DFT results

HfO₂(1̄11) (monoclinic, clean surface), F atom (bonded to Cl, and to Hf of the surface; F-Cl 1.93 Å, F-surface Hf 2.20 Å) of intact adsorbed ClF3, coverage 0.76 per nm²; r2SCAN on r2SCAN+rVV10 geometries (remark: at best metastable, as a reacted form is lower); ground-state q_Bader(F): -0.56 e